The reaction Si3H8(g) → Si2H5* + SiH3* (dissociative adsorption; Si2H5 goes to the Ge atom and SiH3 to the Sn atom) at the two atoms of one dimer (bare Ge and bare Sn) on otherwise H-covered Ge(001)-2×1 (2.56 nm² cell) was studied in r2SCAN+rVV10, where its d(Si–Ge) at the TS (bond formed) equals 2.83 angstrom, its d(Si–Sn) at the TS (bond formed) equals 3.57 angstrom, its TS bond length of the Si–Si bond that is cleaved equals 2.47 angstrom and its lower bound on the imaginary frequency of the transition state equals 87 cm⁻¹.
Within r2SCAN+rVV10, the reaction SiHCl3(g) → SiCl3* + H* (dissociative adsorption) at the two atoms of one dimer (bare Ge and bare Ge) on otherwise chlorine-terminated Ge(001) 2x1 surface (A = 2.56 nm² per surface cell) is found to have a d(Si–Ge) at the TS (bond formed) of 2.88 angstrom, a d(H–Ge) at the TS (bond formed) of 1.69 angstrom, a R(Si-H) in the transition-state geometry, bond broken of 1.73 angstrom and a lower bound on the imaginary frequency of the transition state of 146 cm⁻¹.